Calculated properties

According to DFT (r2SCAN), BaNbS₃ [Pm-3m] has an energy of formation of -1.7 eV per atom. At the r2SCAN+rVV10 level, Au₂Ga₂In [P-3m1] shows a bulk modulus of 82 GPa. At the DFT (r2SCAN) level, a (3 0 1)-oriented surface of Al₄Nb₂Y [I4/mmm] shows a work function of 3.8 eV. At the DFT (r2SCAN) level, a (0 1 1)-oriented surface of Co₂Ge₂Ni [Pmma] shows a work function of 4.8 eV. According to DFT (r2SCAN), CdMn₂O₆Sn [R3] has a density of 6.37 g/cm³, an energy above competing phases of 51 meV/atom and a cohesive energy of 4.60 eV/atom. At the DFT (r2SCAN) level, Li₂O₄SiSr [P3₁21] shows a net moment of 0.0 μB per atom. At the r2SCAN+U level, Sr6YMn(BO3)6 [P-1] shows a computed band gap of 1.5 eV. According to DFT (r2SCAN), MnCo3Ge2 [P-3m1] has a largest atomic moment of 3.33 μB, a magnetisation of 1.02 T, a size of the spin polarisation at Fermi level of 58 % and a lead of parallel spins over the best other order of 17 meV per magnetic atom. At the DFT (r2SCAN) level, the (100) surface of MgBe2Te3 [Cmc21] shows a surface energy of 0.3 J/m². According to DFT (r2SCAN), a (0 1 3)-oriented surface of B₂Fe₅Y [Immm] has a work function of 3.9 eV. At the DFT (r2SCAN) level, BaNb₂O₆Sr [P4/mmm] (element: O) shows a mean screening shift of O 1s of 0.64 eV. According to PBEsol, with HSE06's band energies, CoSSb [P2₁3] has a momentum relaxation time of holes of 77 fs, a hole mobility from full matrix elements, along the best axis of 320 cm²/(V s), a size of the Seebeck coefficient with 10¹⁸ holes per cm³, by that model of 480 μV/K, a holes' density-of-states mass on HSE06's bands of 1.55 mₑ, a weighted electron mobility, the mobility times the density-of-states mass to the power 3/2 of 240 cm²/(V s) and a weighted hole mobility, the mobility times the density-of-states mass to the power 3/2 of 620 cm²/(V s).